Ga$_{3}$Rh$_{3}$WV$_{2}$Ti$_{3}$ [Imm2] was studied in HISS, where its density of electronic states g(E) within roughly 0.4 eV on either side of the Fermi level equals 0.141 states/eV per atom, its near-E$_{F}$ spin polarization equals -82.61 %, its maximum spin magnetic moment on a single atom equals 2.683 μB and its mixing enthalpy with respect to F$\bar{4}$3m TiVRhGa and F$\bar{4}$3m TiWRhGa equals -43.36 meV/atom.
Within PBEsol, Cd$_{2}$Sn$_{2}$As$_{2}$BiSb [C2] (+1.2% [100] uniaxial strain) is found to have a strain energy of 0.582 meV/atom and a σ (uniaxial, tension positive) of 0.476 GPa.
Within r²SCAN, MgSc2GeO6 [R-3] (remark: doubtful) is found to have a directional harmonic mean hole mass ⟨1/m$_{h}$*⟩⁻¹ of 5.415 m_e.
Within LDA, AlGa$_{2}$B$_{2}$P$_{5}$ [Cm] is found to have a calculated band gap of 0.31 eV.
HgBe3STe3 [Amm2] was studied in r2SCAN+rVV10, where its cell volume per atom equals 23.0 A^3/atom.
Within rVV10, Ge$_{2}$STe$_{3}$ [Cm] is found to have a mean interatomic distance between tellurium and its 2 nearest neighbouring atoms of 2.670 Å.
Within rMS-RPBEl, Al$_{3}$Cu$_{2}$RhZr$_{3}$ [P$\bar{6}$2m] is found to have a density of electronic states g(E) within roughly 0.2 eV on either side of the Fermi level of 0.771 states/eV per atom.
MgHg2Zn2Te5 [Imm2] was studied in PBEsol+D3(BJ)+U, where its effective mass of electrons equals 0.06 m_e.
TiCu$_{2}$Ag$_{2}$S$_{4}$ [I$\bar{4}$2m] was studied in PBEsol, where its elastic stiffness constant C$_{13}$ equals 57.97 GPa, its elastic stiffness constant C$_{33}$ equals 106.6 GPa, its elastic stiffness constant C$_{44}$ equals 21.64 GPa, its Poisson's ratio (Hill) equals 0.337, its longitudinal sound speed in the polycrystalline material equals 4.658 km s⁻¹ and its transverse acoustic velocity v$_{T}$ in polycrystalline form equals 2.311 km s⁻¹.
PbRhTiLi [F$\bar{4}$3m] was studied in DSH, where its calculated minimum direct energy gap equals 1.804 eV.
Within SevenNet-l3i5 (machine-learned potential), MgHg4O5 [I4/m] is found to have a bulk modulus B of 84 GPa.
Within PBEsol, LuTaP2 [P63/mmc] (remark: without LO-TO splitting) is found to have a top zone-centre optical mode of 387 cm⁻¹.